| compound | system | method | near-Fermi-level density of states (DOS, window half-width ≈ 0.2 eV) [states/eV per atom] |
|---|---|---|---|
| BaSi₂ | slab model of the (112̄0) surface, thickness ≈ 10 Å | DFT-LDA | 0.319 |